* TiSnSi₂O₈ [Pmmm]: rigid-ion Morse (force field) cell volume per atom 9.8 Å3/atom
* tantalum tungsten molybdenum selenide (Ta₂WMoSe₈) [Pmm2]: AM05 calculated energy gap 0.00 eV
* Cs2ZnS2 [Ibam], +1.5% biaxial strain in the (001) plane: LDA E(ε) − E(0) 1.900 meV/atom, average in-plane stress (tensile positive) 0.773 GPa
* NiAs-type CrTe, +2.4% biaxial strain in the (11-20) plane: GGA-PBEsol total magnetic moment per atom 1.80 μ_B/atom [measured: unstrained CrTe (hexagonal pyrrhotite structure, P63/mmc): saturation moment per atom 1.2 μB (0 K)]
* Cu₂AgSn intermetallic [Fm3̄m], +1.5% biaxial strain in the (001) plane: GGA-PBEsol cell volume per atom 15.3 Å3/atom
* barium iridium chromium oxide (Ba₃IrCr₂O₉) [P6₃/mmc]: PBE+U maximum local spin moment 2.790 Bohr magnetons
* TaTiRu₃Co₃ intermetallic [P4mm]: PET-OMat-S (machine-learned potential) cell volume per atom 13.2 Å3/atom
* Pt₂TeSe₃ [P2/m]: r2SCAN+D3(BJ) shortest Pt–X distance (X in the first shell) 2.507 Å, maximum distance from Pt to its first-shell neighbors 2.650 Å
* MgPd₃ intermetallic [Cmmm], -1.2% uniaxial strain along [001]: GGA-PBE (remark: doubtful) E(ε) − E(0) 0.538 meV/atom
* Mg3Cu3As4 [P-43m], +1% biaxial strain in the (001) plane: GGA-PBE cell volume per atom 20.6 Å3/atom
* YGa3Al2N6 [P3m1]: r²SCAN cell volume per atom 12.0 Å3/atom
* tungsten niobium sulfide (WNbS₄) [P6̄m2]: GFN1-xTB (tight binding) density of electronic states g(E) within roughly 0.2 eV on either side of the Fermi level 0.739 states/eV per atom